At the HSE level, Cs₂PbS₂O₈ (R3̄m) shows a calculated band gap of 5.9 eV.
At the WC level, ordered RbNaSe₀.₅Te₀.₅ (P4mm) shows a calculated band gap of 1.8 eV.